Formula	Symmetry	System	Theory	Remark	ΔE$_{sub}$ [eV]
Au$_{6}$AgSn$_{5}$	Pm	Mg-for-Ag substitution, site fraction 1/4	PET-OMAD-S (machine-learned potential)	-	-1.33
Ga3Al2P2As3	Cm	Zn substituting for Al (site 2 of 2), 1 in 6	PBEsol+D3	doubtful: it includes the strain energy of another functional's geometry	1.05
4H-SnS$_{2}$	P6$_{3}$mc	Cu-for-Sn substitution, site fraction 1/8	MACE-MPA-0+D3(BJ) (machine-learned potential)	-	2.70
Ta4Cr2C3	P3m1	W substituting for Ta (site 4 of 4), 1 in 16	AM05	doubtful: it includes the strain energy of another functional's geometry	0.61